4H-SiC (space group P63mc), Ti on Si's site next to a vacancy of C, on the hexagonal site of C and the quasi-cubic site of Si, net spin 1 μB at charge +1 and 0 μB at charge 0
functional: DFT-r2SCAN
remark: the spin is unsure; a lower electronic state was found; from an extrapolated curve; such barriers missed their lab check, and real ones can be far lower
classical electron-capture energy barrier from the crossing of the configuration-coordinate curves, initial charge +1: 0.98 eV

monoclinic hafnia, B<sub>i</sub>, total magnetic moment 1 μB for q = -2 and 0 μB for q = -3, metastable configuration at q = -2
functional: HISS
remark: one charge is never the lowest (negative U); such barriers missed their lab check, and real ones can be far lower
classical electron-capture energy barrier from the crossing of the configuration-coordinate curves, initial charge -2: 0.04 eV
non-radiative electron-capture barrier by Marcus theory, starting from charge state -2: 0.04 eV